DFT results

(0001)-oriented α-Al2O3 with its surface hydroxylated to 15.3 bridging OH per nm², N atom (in a molecule with no bond to the surface; bonded to H, C and Si; donating an H bond to O) of intact adsorbed SiH2(NHtBu)2, adsorbed at a surface density of 0.73 × 10¹⁴ per cm² by PBEsol ΔSCF on r²SCAN+rVV10 geometries (remark: not checked against measurements) => core-level N 1s binding-energy shift (relative to N bonded to H, C and Si in gaseous SiH2(NHtBu)2) -1.13 eV
β-Si3N4(0001) termination carrying 6.0 NH2 + 6.0 NH per nm², N atom (in H8NSi3; bonded to 3 Si) of the adsorbed product of the step N-H* + SiH3(NSi2H6) → N-SiH2(NSi2H6)* + H2, adsorbed at a surface density of 0.67 × 10¹⁴ per cm² by PBEsol ΔSCF on r²SCAN+rVV10 geometries (remark: not checked against measurements; the product may have lower forms) => N 1s chemical shift referenced to the nitrogen atom bonded to 3 Si in the free SiH3(NSi2H6) molecule -1.66 eV
monoclinic ZrO2(010) between TiN(001) electrodes with 5.5 more O per nm², N atom (bonded to 6 Ti at 2.04 to 2.26 Å; 2.0 Å from the defect's centre; 4.3 Å into the electrode from the electrode's other outer plane) at interstitial H (3.3 Å into the electrode from the electrode's outer plane) in a stack by PBEsol ΔSCF on r²SCAN geometries (remark: atoms' shifts narrowly missed their lab check; one small model of the interface; a lower structure may be missing) => N 1s binding energy shift with respect to the same atom without the defect -0.15 eV, ΔEB^initial(N 1s) vs. the same atom without the defect -0.06 eV, final-state term of ΔEB(N 1s) relative to the same atom in the defect-free model -0.09 eV
α-cristobalite SiO2(101) with 4.9 single silanols per nm², N atom (in C6H17HfN2; bonded to 2 C and Hf; one of 2 alike) of the adsorbed product of the step O-Hf(NEtMe)3* + H2 → O-HfH(NEtMe)2* + HNEtMe (earlier: Hf(NEtMe)4 binds at O-H and loses NEtMe as HNEtMe), coverage 0.61 per nm² by HSE06 ΔSCF on r²SCAN+rVV10 geometries (remark: not checked against measurements; the product may have lower forms) => ΔBE(N 1s) relative to N bonded to 2 C and 1 Hf in Hf(NEtMe)4(g) 0.05 eV